amorphous Ga2O3 (a-Ga2O3), O atom (bonded to 3 Ga; 2.75 Å from the defect) at an O vacancy holding one H (charge -1; as H on metal; the missing O was bonded to 3 Ga; nearest metals Ga at 1.6 Å, Ga at 1.9 Å, Ga at 2.4 Å, Ga at 3.2 Å and Ga at 3.5 Å)
functional: HSE06 on r²SCAN geometries
remark: such values missed their lab check; a learned potential made the glass; metals trap two of the electrons, and in HSE06 such forms are almost never as stable as charge +1; the sign means little, as η is near 1
oxygen-17 quadrupolar coupling C_Q: -3.34 MHz